First-principles data

According to PBEsol, ordered In0.5Al0.5P (P-4m2) (under biaxial strain of -0.5% in the (001) plane) has a lattice constant a of 3.990 Å, a lattice constant c of 5.693 Å, a density of 3.733 g/cm³, a mean distance to the nearest neighbour of 2.417 Å, a shortest distance from Al to its first shell of neighbours of 2.381 Å and a longest distance from Al to its first shell of neighbours of 2.381 Å.